DFT results

Mg solute at the Σ13(510)[001] symmetric tilt grain boundary of fcc Al, substituting for Al, 2.46 solute atoms per nm²
functional: r2SCAN
minimum Mg-Al distance: 2.96 Å
additional expansion perpendicular to the boundary plane vs. the clean boundary: -0.06 Å